Simulation summary

Formula  Symmetry  System  Functional  Remark  Formation energy for E_F in the middle of the band gap [eV]
wurtzite-stannite copper zinc germanium sulfide  Pmn21  antisite Zn on the Cu sublattice, at the chemical potential limit most favorable to the defect  r2SCAN with HSE06 band edges  -  0.69
niobium trisulfide (NbS3)  P21/c  F-for-S substitution, 4e (0.13, 0.07, 0.92), under optimal growth conditions for forming this defect  r2SCAN+rVV10 with HSE06 band edges  further charges may be stable  0.99